Simulation summary

Q: What does r2SCAN+rVV10 give for a surface O atom (bonded to Si, and to Ta of the adsorbate; 0.1 Å above the adsorbate-free surface's top heavy atom) beside reacted Ta(NtBu)(NMe2)3 (turned into C10H29N4Ta (with H2 from the slab, on O)) on α-cristobalite SiO2(101) with 4.9 single silanols per nm² (coverage 0.61 per nm²) (remark: other products may be lower)?
A: The bond length O-Si is 1.60 Å and the bond length O-Ta (to the adsorbate) is 1.96 Å.